First-principles data

[r2SCAN+rVV10] wurtzite indium(III) antimonide (space group P63mc, no. 186): G-modulus = 22 GPa, modulus of elasticity in tension = 57 GPa; vs lab value: InSb (F-43m): shear modulus 23 GPa (isotropic average); InSb (zincblende, F-43m): Young's modulus 61.9 GPa (isotropic polycrystal average)
[DFT (r2SCAN)] MoFeSi (space group Pnma, no. 62): G-modulus = 100 GPa, modulus of elasticity in tension = 258 GPa